DFT results

Formula  Space group  System  Theory  Remark  Result
S on O's site near the interface of amorphous HfO2 on monolayer MoS2  -  0.9 Å into the amorphous HfO2 from interface 2, at a site bonded to 3 Hf  TASK  one site in one model; a nearby site is lower; a lower state of another sort isn't counted; includes a wider rearrangement of the stack; the same calculation in HSE06 missed its lab check  CTL (+2/0) referenced to the VBM of single-layer MoS2 1.45 eV
InGaZnO4 in the amorphous state  -  reaction Zn-O + HBr → Zn-Br + H-O of one molecule with one Zn-O bond, average of 3 typical bonds  rev-vdW-DF2 on r2SCAN+rVV10 geometries  the same calculation in r2SCAN+rVV10 missed its lab check on reaction energies; a learned potential made the glass; the search is unsure in glasses with a metal; at some sites the attacked bond doesn't fully break; at some sites it includes a lasting rearrangement of the glass  net reaction energy E_rxn (reference: molecule in vacuum and empty glass matrix, negative values favorable) 1.37 eV
In-Zn-O in the amorphous phase (In:Zn at. ratio 5:1)  -  O atom (bonded to 4 In at 2.12 to 2.39 Å), quenched structure 3, no defects  r2SCAN  such values missed their lab check; a learned potential made the glass; the sign means little, as η is near 1  ¹⁷O quadrupolar coupling constant C_Q 2.68 MHz; electric field gradient asymmetry parameter 0.99
second saddle point on the pathway for aqueous-phase Si–N cleavage by HF in a Si(NH2)3–NH2 cluster representing silicon nitride  -  4 further explicit waters, etchant at 1 mol/L, associative path; at this point: Si-N breaks  B3LYP-D4/C-PCM  -  internuclear distance of the scissile Si–N bond to the leaving group 2.707 angstrom; magnitude of the imaginary vibrational frequency 69 1/cm
β-Si3N4(0001) surface terminated with 6.0 OH and 6.0 NH per nm²  -  band of the antisymmetric deformation of CH3 bonded to Si (6 modes per cell) at the reacting site after the step O-H* + SiMe3(NMe2) → O-SiMe3* + HNMe2, 1.5 nm² supercell  PBEsol  not checked against measurements; the product may have lower forms  IR band intensity per simulation cell (electric field along the surface normal) 14 km/mol
In-Zn-O in the amorphous phase (In:Zn at. ratio 1:2)  -  O atom (neighbours Zn at 2.04 Å (which has 4 O), In at 2.06 Å (4 O), In at 2.13 Å (4 O); 1.87 Å from the defect) at an O vacancy (charge +2; the missing O was bonded to 4 In; nearest metals In at 2.1 Å, In at 2.2 Å, In at 2.4 Å, In at 2.8 Å and Zn at 3.0 Å), spectral broadening 1 eV, measured ZnO peak used as the energy calibration standard  LAK with a full core hole on r2SCAN geometries  not checked against measurements; a learned potential made the glass; includes a lasting rearrangement of the glass  O K-edge XAS peak cross-section (1st of 3 peaks) 1.04 Mb; maximum cross-section σ_max of O K-edge absorption peak 2 of 3 0.79 Mb; O K-edge absorption cross section at the 3rd of 3 peaks 0.48 Mb
monoclinic zirconia  P21/c  Sr(Zr)–Nb(Zr), ground-state structure at each charge state q  r2SCAN  the supercell may bias an open shell's anisotropy; not checked against measurements  lowest principal elastic dipole moment at charge -2 and EF = Ev (positive sign: defect expands the lattice) 6.8 eV; middle principal elastic dipole moment at charge -2, Fermi level at VBM (sign convention: positive expands the crystal) 13.3 eV; maximum eigenvalue of the elastic dipole tensor Pij for q = -2 and EF = E_VBM (positive = expansive) 21.0 eV
ordered Hf0.5Zr0.5O2  Pc  H(i)–Sc(Hf), polar orthorhombic phase, Hf and Zr in alternate (001) planes, charge +1, spin 1/2, about C1 symmetry, nucleus: Zr with 7 O at 2.02 to 2.28 Å, 2.28 Å from the atom with the most spin  HSE06  the isotropic part is numerically unsure by about 3 MHz; the isotropic part lacks core polarization  A(⁹¹Zr) principal value (smallest in magnitude) 7.29 MHz; ⁹¹Zr principal hyperfine coupling constant of intermediate magnitude 7.58 MHz; largest-magnitude principal value of the ⁹¹Zr hyperfine tensor 8.31 MHz
bare Al(111) substrate  -  ordered monolayer of the thiol C11H25NS (R-SH → RS* + ½ H2, R = 11-aminoundecyl), 3.63 molecules per square nanometre, with 1 in the computational cell  r2SCAN+rVV10 on rev-vdW-DF2 geometries  not checked against measurements  bare-substrate work function 4.17 eV
clean (0001) surface of ruthenium  -  one impact of a neutral 50 eV Ar atom, normal incidence, aimed at a point 0.1 Å from the middle of the widest gap between the top atoms, trajectory passing 1.46 Å and 1.58 Å from two topmost Ru atoms, slab at 0 K  r2SCAN molecular dynamics  one trajectory, not a mean  largest depth attained by Ar along the inward normal from the uppermost host atom (negative above it) 0.72 angstrom; distance of closest approach between the projectile and any Ru atom 1.52 angstrom; maximum recoil energy Er,max of Ru slab atoms 13.59 eV
the gas-phase ligand exchange Sc(Me-amd)Cp2 + SiH2Cl2 → ScCp2Cl + SiH2ClN(C(CH3)(NCH3))(CH3)  -  Me-amd: N,N'-dimethylacetamidinate  transition-state theory with Eckart tunneling on ωB97M-V//ωB97X-D3(BJ)  not checked against measurements  base-10 logarithm of the high-pressure-limit probability of reaction per collision at 100 °C -10.3; base-10 logarithm of the high-pressure-limit probability of reaction per collision at 200 °C -9.9; base-10 logarithm of the high-pressure-limit probability of reaction per collision at 300 °C -9.6; base-10 logarithm of the high-pressure-limit probability of reaction per collision at 400 °C -9.3
a Ge dangling bond (backed by three Si) near the interface of SiO2 on relaxed Si0.75Ge0.25(001)  -  0.5 Å into the Si0.75Ge0.25 from interface 2, total charge 0, reaction: Ge• + H2O → Ge-OH + H  r2SCAN + harmonic transition-state theory  one path at one site in one model; the released atom ends up bonded, not free; the reactants have a lower arrangement; only H's modes are counted; no tunnelling; not checked against measurements  kf,H/kf,D at 125 °C 5.8; kf,H/kf,D at 400 °C 2.9